Crystal & Space group & System & Theory & Remark & Result \\
\hline
LaIrSbO & P4/nmm & neutral Ir_La, 32-atom supercell, referenced to the pure elements & PBEsol & - & energy of formation 6.7 eV \\
(1 0 0)-oriented ordered CsCl0.75Br0.25 surface & I4/mmm & 10.5 Å thick & HSE06 & - & electron affinity (EA) 0.9 eV \\
(1 0 0)-oriented MoIr4Cu3Al4 surface & C2 & 12.2 Å thick & vdW-DF3-opt1 & - & theoretical band gap 0.0 eV \\
RuTlF6 & R-3m & - & r²SCAN+SOC & doubtful & m_e* 2.97 m_e \\